kesterite copper zinc germanium sulfide (space group No. 82) by DFT-PBE -> calculated direct band gap 0.48 eV; vs measured: optical gap 1.85 eV (kesterite, powder, 298 K, direct-transition Tauc plot, synthesized with 5% sulfur excess, diffuse reflectance)
K4CuF6 (space group No. 139) by DFT-r2SCAN -> volume 16.8 Å3/atom